Calculated properties

Si3N4-covered GaN(1-100), Ga atom (bonded to 1 H at 1.59 Å and 3 N at 1.94 to 1.95 Å; 0.9 Å into the GaN from the interface) in a stack
functional: HSE06 ΔSCF
remark: atoms' shifts narrowly missed their lab check; one small model of the interface
Ga 2p core-level shift with respect to the mean binding energy in the GaN interior: 0.10 eV

Ga2O3 with an amorphous structure, Ga atom (neighbours O at 1.86, 1.86, 1.87 and 1.90 Å; nearest metal Ga at 2.85 Å), undefected host, quenched structure no. 3
functional: HSE06 ΔSCF on r2SCAN geometries
remark: not checked against measurements; a learned potential made the glass
ΔEB(Ga 2p) with respect to the pristine-film Ga average: 0.22 eV

amorphous In-Ga-Zn oxide (In:Ga:Zn = 2:1:1), Ga atom (neighbours O at 1.84, 1.86, 1.90, 2.06 and 2.23 Å; nearest metal Ga at 2.86 Å), defect-free, quenched sample 1
functional: r2SCAN ΔSCF
remark: not checked against measurements; a learned potential made the glass
ΔEB(Ga 2p) with respect to the pristine-film Ga average: 0.33 eV

low-density non-crystalline InGaZnO4 (mass density 5.24 g/cm³), Ga atom (neighbours O at 1.80, 1.84, 1.86 and 1.88 Å; nearest metal Zn at 3.15 Å; 2.41 Å from the defect) at interstitial H (charge +1; as a hydroxyl; nearest metals Ga at 2.4 Å, In at 2.6 Å, Zn at 3.2 Å, Zn at 3.4 Å and Ga at 3.8 Å)
functional: HSE06 ΔSCF on r2SCAN geometries
remark: not checked against measurements; a learned potential made the glass; the structure isn't a minimum in HSE06; without the cell's charged background, about 0.2 eV higher per unit of positive charge
ΔEB(Ga 2p) with respect to the pristine-film Ga average: 0.36 eV